First-principles data

O-precovered Ru(0001) (0.25 ML, hcp sites, 2×2), surface Ru atom (bonded to O and 9 Ru, and to 2 C of the adsorbate; 1.0 Å below the adsorbate-free surface's top heavy atom) beside intact adsorbed benzaldehyde, adsorption density 0.99 nm⁻² by r2SCAN on r2SCAN+rVV10 geometries (remark: a bond of the surface opens) -> Ru Bader charge (ground state) 0.24 e, Bader charge of Ru with the core hole (hole charge included) -0.07 e